an O vacancy near the interface of amorphous HfO2 on amorphous In2O3, 6.5 Å into the amorphous In2O3 from interface 2, at a site bonded to 4 In / hybrid DFT (HSE06) (remark: one site in one model; shallow levels aren't counted; a lower structure may be missing) / stable charge q between the valence and conduction band edges of a-In₂O₃: 2 e